Calculated properties

monoclinic Ca₂Cl₃I (C2/m, #12) by r2SCAN+rVV10 => hole mass (along b) 0.43 m_e, hole mass (at 4° from the normal to the ab plane) 21 m_e